First-principles data

LAK predicts that PbCd$_3$SeTe$_3$ (R3m) (remark: doubtful: it includes the strain energy of another functional's geometry) has a heat of formation of -0.58 eV per atom.

DFT-PBEsol gives Fe4Pt3Mn (Pmmm) a magnetic moment per atom of 1.90 μB/atom.

DFT-PBEsol gives Cr$_3$Pt$_{13}$ (Amm2) (remark: not the ground state) a crystallographic density D$_x$ of 19.17 g cm⁻³, an average nearest-neighbor distance of 2.663 Å, a unit cell dimension a of 7.759 Å, a length of lattice vector b of 7.709 Å, a c lattice constant of 7.799 Å and a ⟨d$_{NN}$⟩ (Pt site, 12-fold coordination) of 2.748 Å.

TASK predicts that LiAlSiGeO$_6$ (P2) (+1% (010) biaxial strain) has a directional harmonic mean hole mass ⟨1/m$_h$*⟩⁻¹ of 2.588 m_e.